DFT results

- gas-phase dissociative ionization e⁻ + MnCp(C2Me2)(CO) → MnCp(CO)⁺ + MeC≡CMe + 2 e⁻, C2Me2: 2-butyne: PBE0-D3(BJ)//ωB97X-D3(BJ) (remark: not checked against measurements; a ground state's spin is unsure) thermochemical onset at 0 K 7.23 eV
- Ga3AlP4 (space group P-43m), Si on Ga's site, an ordered alloy, with the pure elements as reservoirs: r2SCAN with HSE06 band edges (remark: not checked against measurements) defect formation energy with E_F halfway between the VBM and CBM 0.86 eV, energetically most favorable charge state, Fermi level halfway between VBM and CBM 1 e